Relaxed structures from a DFT study of an ordered monolayer of the thiol C4H10S (R-SH → RS* + ½ H2, R = butyl) on bare Ru(10-10)

They can include metastable forms, forms that only their symmetry keeps from distorting, and reference structures, such as a clean host or a free molecule. Many lattices were held, and may come from another functional. Learned potentials proposed many of the starting structures, and made any amorphous part.

A slab (4 C, 9 H, 16 Ru and 1 S atoms), relaxed in rev-vdW-DF2 with the first 8 atoms held:
30
Lattice="-2.697 4.2518 0 -2.697 -4.2518 0 0 0 36" pbc="T T F"
Ru -2.697 -3.189 1
Ru -2.697 1.063 1
Ru -4.045 -1.063 1.779
Ru -1.349 -1.063 1.779
Ru -4.045 1.063 3.336
Ru -1.349 1.063 3.336
Ru -2.697 -1.063 4.114
Ru -2.697 3.189 4.114
Ru -2.711 -3.188 5.682
Ru -2.685 1.063 5.711
Ru -1.335 -1.078 6.492
Ru -4.033 -1.047 6.491
Ru -4.115 1.061 8.036
Ru -1.256 1.064 7.979
Ru -2.692 -0.963 8.812
Ru -2.697 3.09 8.81
S -3.057 1.066 10.12
H -2.589 -3.132 11.076
C -4.285 1.062 11.537
H -4.234 -1.075 11.76
H -4.086 1.993 12.093
C -4.123 -0.177 12.4
H -3.101 -0.218 12.823
H -0.775 -0.187 13.088
C -5.155 -0.218 13.531
H -2.384 1.871 13.817
H -2.368 -3.557 14.149
C -2.306 2.795 14.414
H -4.017 -1.467 14.909
H -3.077 2.757 15.2

A slab (4 C, 9 H, 16 Ru and 1 S atoms), relaxed in rev-vdW-DF2 with the first 8 atoms held:
30
Lattice="-2.697 4.2518 0 -2.697 -4.2518 0 0 0 36" pbc="T T F"
Ru -2.697 -3.189 1
Ru -2.697 1.063 1
Ru -4.045 -1.063 1.779
Ru -1.349 -1.063 1.779
Ru -4.045 1.063 3.336
Ru -1.349 1.063 3.336
Ru -2.697 -1.063 4.114
Ru -2.697 3.189 4.114
Ru -2.696 -3.188 5.725
Ru -2.698 1.062 5.726
Ru -1.348 -1.065 6.445
Ru -4.047 -1.067 6.504
Ru -1.348 1.018 8.035
Ru -4.046 1.103 8.027
Ru -2.73 -1.065 8.772
Ru -2.665 3.184 8.771
S -4.043 -1.191 10.711
H -4.029 1.223 11.027
C -4.057 0.356 11.709
H -0.788 0.499 11.994
H -3.118 0.34 12.29
C -2.581 -3.87 12.62
H -2.387 -1.777 13.125
H -2.679 3.666 13.146
C -2.51 -2.741 13.651
H -1.962 1.687 13.937
H -4.303 1.379 14.274
C -1.052 1.553 14.543
H -1.164 0.613 15.109
H -3.703 -1.87 15.269

A slab (4 C, 9 H, 16 Ru and 1 S atoms), relaxed in rev-vdW-DF2 with the first 8 atoms held:
30
Lattice="-2.697 4.2518 0 -2.697 -4.2518 0 0 0 36" pbc="T T F"
Ru -2.697 -3.189 1
Ru -2.697 1.063 1
Ru -4.045 -1.063 1.779
Ru -1.349 -1.063 1.779
Ru -4.045 1.063 3.336
Ru -1.349 1.063 3.336
Ru -2.697 -1.063 4.114
Ru -2.697 3.189 4.114
Ru -2.702 -3.187 5.716
Ru -2.693 1.064 5.718
Ru -4.045 -1.06 6.507
Ru -1.349 -1.084 6.469
Ru -1.35 1.037 8.002
Ru -4.048 1.054 8.069
Ru -2.708 -1.017 8.79
Ru -2.688 3.235 8.786
S -4.039 2.012 10.178
H -3.481 0.135 11.534
H -0.6 0.296 11.581
C -3.998 1.08 11.778
C -2.699 -3.401 12.329
H -3.207 -2.428 12.473
H -3.37 1.68 12.457
H -1.995 -0.701 13.523
H -2.147 3.364 13.489
C -2.658 -4.172 13.654
C -1.352 -0.16 14.238
H -4.732 0.63 14.384
H -1.853 0.795 14.472
H -1.306 -0.75 15.167

A slab (8 C, 18 H, 40 Ru and 2 S atoms), relaxed in rev-vdW-DF2 with the first 20 atoms held:
68
Lattice="-10.788 4.2518 0 -2.697 -4.2518 0 0 0 36" pbc="T T F"
Ru -2.697 -3.189 1
Ru -10.788 1.063 1
Ru -8.091 1.063 1
Ru -5.394 1.063 1
Ru -2.697 1.063 1
Ru -9.439 -1.063 1.779
Ru -6.742 -1.063 1.779
Ru -4.045 -1.063 1.779
Ru -1.348 -1.063 1.779
Ru -9.439 3.189 1.779
Ru -4.045 -3.189 3.336
Ru -12.136 1.063 3.336
Ru -9.439 1.063 3.336
Ru -6.742 1.063 3.336
Ru -4.045 1.063 3.336
Ru -8.091 -1.063 4.114
Ru -5.394 -1.063 4.114
Ru -2.697 -1.063 4.114
Ru -10.788 3.189 4.114
Ru -8.091 3.189 4.114
Ru -5.401 -3.184 5.718
Ru -2.689 -3.196 5.713
Ru -10.793 1.065 5.711
Ru -8.075 1.055 5.694
Ru -5.392 1.07 5.723
Ru -6.74 -1.055 6.503
Ru -4.036 -1.072 6.467
Ru -1.37 -1.062 6.482
Ru -9.445 -1.044 6.48
Ru -9.432 3.174 6.497
Ru -12.23 1.049 8.001
Ru -4.047 1.038 8.024
Ru -9.372 1.076 8.031
Ru -6.758 1.123 8.034
Ru -4.055 -3.214 8.054
Ru -2.718 -1.054 8.734
Ru -8.035 -1.103 8.775
Ru -10.774 -1.003 8.813
Ru -5.41 -1.046 8.756
Ru -10.831 3.141 8.812
S -10.524 1.072 10.038
S -6.688 -1.012 10.729
H -4.364 0.864 10.83
H -4.538 -2.85 11.167
H -2.734 -0.874 11.353
H -8.515 0.951 11.363
C -6.649 -2.663 11.552
C -9.579 0.949 11.645
H -9.801 -1.182 11.687
C -5.249 -3.075 11.986
H -0.341 -0.503 12.044
H -9.823 1.861 12.208
C -2.488 -0.319 12.29
C -9.982 -0.324 12.367
H -4.645 1.648 12.409
H -11.07 -0.31 12.574
C -1.116 -0.757 12.789
H -4.925 -2.487 12.865
H -3.273 -0.599 13.018
H -11.874 2.406 12.964
H -8.125 -0.522 13.454
C -9.209 -0.537 13.671
H -0.857 -0.252 13.735
H -6.699 1.543 13.679
C -6.894 2.399 14.347
H -9.399 0.308 14.358
H -7.967 2.382 14.598
H -6.329 2.24 15.277

A slab (8 C, 18 H, 40 Ru and 2 S atoms), relaxed in rev-vdW-DF2 with the first 20 atoms held:
68
Lattice="2.697 8.5036 0 -5.394 4.2518 0 0 0 36" pbc="T T F"
Ru 0 1.063 1
Ru -2.697 5.315 1
Ru 0 5.315 1
Ru -2.697 9.566 1
Ru 0 9.566 1
Ru -4.045 3.189 1.779
Ru -1.348 3.189 1.779
Ru -4.045 7.441 1.779
Ru -1.349 7.441 1.779
Ru 1.348 7.441 1.779
Ru -1.349 1.063 3.336
Ru -4.045 5.315 3.336
Ru -1.349 5.315 3.336
Ru 1.349 5.315 3.336
Ru -1.349 9.566 3.336
Ru -2.697 3.189 4.114
Ru 0 3.189 4.114
Ru -2.697 7.441 4.114
Ru 0 7.441 4.114
Ru -2.697 11.692 4.114
Ru -0.007 1.069 5.715
Ru -2.697 5.323 5.718
Ru 0.007 5.307 5.723
Ru -2.697 9.564 5.718
Ru 0 9.569 5.722
Ru -1.362 3.188 6.47
Ru -4.041 7.439 6.497
Ru -1.336 7.448 6.487
Ru 1.344 7.441 6.494
Ru -1.344 11.68 6.493
Ru -1.323 1.068 8.028
Ru -4.045 5.298 8.013
Ru -1.331 5.307 8.033
Ru 1.328 5.322 8.025
Ru -1.354 9.547 8.06
Ru 0.017 7.439 8.746
Ru -2.664 3.247 8.792
Ru 0.021 3.194 8.782
Ru -2.742 7.408 8.769
Ru -2.733 11.743 8.791
S -1.324 10.501 10.172
S -4.056 7.592 10.729
H -0.3 7.709 10.954
H -2.299 5.053 11.131
H -4.712 5.299 11.159
H 0.902 9.004 11.263
C -4.116 6.038 11.724
C -0.01 8.53 11.668
C -1.145 9.531 11.739
H -2.124 9.047 11.888
C -2.738 5.484 12.052
H -1.38 3.044 12.278
H 1.041 6.002 12.251
H -2.059 6.299 12.363
H 2.284 7.249 12.477
H -0.975 10.279 12.528
H -4.663 6.31 12.644
C 1.367 6.821 12.915
H -3.68 3.767 12.96
C 0.292 7.897 13.03
C -1.538 3.581 13.229
C -2.81 4.422 13.153
H -0.651 4.218 13.389
H -0.633 7.473 13.461
H 0.621 8.694 13.723
H 1.623 6.392 13.897
H -1.578 2.844 14.047
H -3.015 4.908 14.125

A slab (8 C, 18 H, 40 Ru and 2 S atoms), relaxed in rev-vdW-DF2 with the first 20 atoms held:
68
Lattice="2.697 8.5036 0 -5.394 4.2518 0 0 0 36" pbc="T T F"
Ru 0 1.063 1
Ru -2.697 5.315 1
Ru 0 5.315 1
Ru -2.697 9.566 1
Ru 0 9.566 1
Ru -4.045 3.189 1.779
Ru -1.348 3.189 1.779
Ru -4.045 7.441 1.779
Ru -1.349 7.441 1.779
Ru 1.348 7.441 1.779
Ru -1.349 1.063 3.336
Ru -4.045 5.315 3.336
Ru -1.349 5.315 3.336
Ru 1.349 5.315 3.336
Ru -1.349 9.566 3.336
Ru -2.697 3.189 4.114
Ru 0 3.189 4.114
Ru -2.697 7.441 4.114
Ru 0 7.441 4.114
Ru -2.697 11.692 4.114
Ru -0.012 1.056 5.695
Ru -2.695 5.314 5.703
Ru -0.001 5.319 5.712
Ru -2.693 9.579 5.719
Ru -0.002 9.557 5.722
Ru -4.039 3.197 6.491
Ru -1.348 3.194 6.48
Ru -4.04 7.422 6.494
Ru -1.354 7.445 6.467
Ru 1.354 7.44 6.508
Ru -1.347 1.095 8.032
Ru -4.095 5.303 8.029
Ru -1.264 5.324 8.002
Ru 1.369 5.282 8.032
Ru -1.339 9.564 8.043
Ru -0.004 3.198 8.741
Ru -2.678 3.209 8.795
Ru -2.69 7.416 8.792
Ru 0.035 7.509 8.772
Ru -2.741 11.624 8.791
S -2.919 5.314 10.022
S 1.316 7.518 10.745
H -0.237 1.895 10.945
H 0.888 5.144 10.856
H -2.238 8.56 11.434
H 0.924 3.083 11.605
C 0.954 5.933 11.627
C -3.799 5.29 11.674
H -1.57 10.164 11.652
C 0.498 2.076 11.762
H -4.189 4.265 11.768
H -0.055 6.086 12.048
C -2.08 9.35 12.199
H -2.106 2.827 12.316
H -3.005 5.457 12.421
C -3.435 9.831 12.717
H -0.203 8.515 12.928
H -1.022 4.063 13
C -0.244 2.03 13.104
C -1.395 3.034 13.135
H -0.635 1.009 13.263
H 1.507 4.778 13.337
C -1.188 8.817 13.317
H -3.297 10.693 13.399
H -1.648 7.94 13.807
H 0.466 2.233 13.927
H -1.947 2.994 14.087
H -1.026 9.579 14.098
